Simulation summary

beta-Ga₂O₃ (C2/m) containing 3.2×10²¹ tantalum atoms per cubic centimeter in place of 8.33% of its gallium atoms (neutral dopant in a periodic supercell, site coordinated by 6 O, undoped r2SCAN lattice parameters, C_s site symmetry, without SOC) was studied in TASK on r2SCAN geometries (remark: not checked against measurements; dopant states pin the Fermi level, so the carrier count is an estimate), where its dopant-induced energy shift of the lowest level arising from conduction-band-edge splitting in the majority-spin channel equals -0.127 eV, its spectral weight of the lowest sublevel of the split conduction band edge (majority spin) equals 60 %, its energy shift upon doping of the second-lowest majority-spin level of the split conduction band minimum equals 0.292 eV and its majority-spin spectral weight of the second-lowest split conduction-band-edge level equals 36 %. Ir on Bi's site in rhombohedral Bi2Te3 (space group R-3m) (with the pure elements as reservoirs) was studied in r2SCAN+rVV10 with HSE06 band edges (remark: not checked against measurements), where its E_form (E_F at midgap) equals 0.93 eV and its most stable charge state with the Fermi level at midgap equals 0.00 e. A pair made of Ge on the Si site and K at an interstitial site in alpha-quartz silicon dioxide (space group P3₂21) (charge 0, spin 1/2, about C1 symmetry, nucleus: O with 2 Si at 1.60 to 1.63 Å, 4.32 Å from the atom with the most spin) was studied in DFT-HSE06 (remark: this charge is never the stable one), where its isotropic ¹⁷O hyperfine constant A_iso equals -5.35 MHz, its electron–nuclear dipolar coupling constant T for ¹⁷O (A∥ = A_iso + 2T) equals -1.77 MHz, its ¹⁷O quadrupolar coupling constant C_Q equals -4.94 MHz, its asymmetry of the EFG tensor equals 0.29, its ∫(ρ↑ − ρ↓) dV over the atom's Voronoi cell equals 0.010 electrons and its l = 0 projected spin population in the atom's PAW sphere equals 0.001 electrons. Within r2SCAN ΔSCF on r2SCAN+rVV10 geometries, a surface Zr atom (bonded to 4 O, and to Cl of the adsorbate; 0.5 Å below the adsorbate-free surface's top heavy atom) beside reacted MoO2Cl2 (split into ClMoO2 (on O and Zr) and Cl (on Zr)) on clean m-ZrO₂(001) (adsorbate coverage of 0.93 per nm²) (remark: its lab check passed, but had no case like this; the surface is metastable, as it has a lower form; its calibration, in a metal, may not carry over; other products may be lower; less sure for a transition metal in a compound) is found to have a Zr 3d5/2 core-level binding energy (CLBE, from the surface's pre-adsorption vacuum level, aligned to one measured peak) of 187.34 eV. Within DFT-PBEsol, the band of the symmetric Si-Cl stretch of Cl bonded to Si (mixed with the Si-Si stretch of SiH bonded to two Cl and Si; one mode per cell) at the reacting site after the step SiHCl3(g) → SiHCl2* + Cl* (at the two atoms of one dimer (bare Si and bare Si)) on otherwise Cl-covered Si(001)-2×1 (2.4 nm² cell) (remark: not checked against measurements; the product may have lower forms) is found to have an infrared intensity I_⊥ (per cell, field perpendicular to the surface plane) of 30 km/mol. Ag in solid solution in trigonal Ni₂Al₃ (space group P3̄m1) (rich limits from the elemental reference phases or the onset of spontaneous vacancy formation, neglecting secondary compound phases) was studied in RPBE on r2SCAN geometries (remark: the same calculation in r2SCAN missed its lab check; this route is in doubt), where its equilibrium activation energy for diffusion by the Ni vacancy mechanism, relative to its most stable site (Ni-rich limit) equals 5.39 eV, its activation energy for Al-vacancy-mediated diffusion at equilibrium under Ni-rich conditions, referenced to the most stable site equals 2.46 eV, its activation energy for Ni-vacancy-mediated diffusion at equilibrium under Al-rich conditions, referenced to the most stable site equals 2.84 eV and its equilibrium activation energy for diffusion by the Al vacancy mechanism, relative to its most stable site (Al-rich limit) equals 4.87 eV. Within PBE0-D3(BJ)//ωB97X-D3(BJ), the gas-phase ligand-exchange reaction MoH₂(O)Cl₂ + SiH₄ → MoH₃(O)Cl + SiH₃Cl (remark: not checked against measurements) is found to have a heat of reaction ΔH at 298 K of 3.9 kJ/mol. the first transition state in the aqueous cleavage of the Sn-N bond of SnF3-NHSn(OH)3 (a cluster model of the oxidised surface of a nitride of Sn) by HF2⁻ (3 further explicit waters, etchant at 1 mol/L, a path on which the metal first binds the new group; at this point: Sn-F forms and H transfer) was studied in ωB97M-V/SMD//B3LYP-D4, where its Wiberg index of the scissile Sn–N bond to the leaving group equals 0.58, its IAO net charge q(Sn) of the central atom equals 2.06 e, its IAO charge on the leaving N equals -0.95 e and its Wiberg bond index of the forming Sn–F bond equals 0.05.